Computed values

Q: What does r2SCAN give for the Ti_Si substitutional defect at the (114) symmetric [1-10]-tilt grain boundary in C11b WSi<sub>2</sub> (on the Si site under the strongest compression, 1 solute/0.82 nm²) (remark: not checked against measurements)?
A: The bulk-to-segregation-site energy difference for the solute, substitutional in bulk WSi<sub>2</sub> as reference (negative = exothermic segregation) is -0.72 eV.

Q: What does PBEsol give for W substituting for Si at the coincidence interface of tetragonal WSi2(110) with N-terminated TiN(111) (one antisite atom per 0.71 nm², matched at 4:9 surface cells, rotated by 0.2°, TiN strained by 1.2% and 0.4%) (remark: not checked against measurements; an idealized interface, with no sites tried inside the TiN)?
A: The energy change on moving the solute from a substitutional site in bulk WSi<sub>2</sub> to the most stable segregation site is -3.09 eV.